monoclinic SnHf₂MoS₈ in C2/m, no. 12, neutral Li interstitial (Liᵢ), supercell of 24 atoms by r²SCAN -> largest displacement of a host atom 0.119 angstrom
orthorhombic SrMgPd in Pnma, no. 62 by PET-MAD-S 1.6 (machine-learned potential) -> lowest optical phonon frequency at Γ (imaginary shown as negative) 66.49 cm-1